First-principles data

Crystal & System & Method & Remark & C11 (2D, monolayer) [N/m] & C12 (2D, monolayer) [N/m] \\
\hline
bilayer of H-WSTe (Te-W-S from the bottom) on H-WSTe (S-W-Te from the bottom) sliding from AbA BcB to AbA CaC stacking & registry given bottom first, anions in caps & LDA & not checked against measurements & 129.4 & 21.4 \\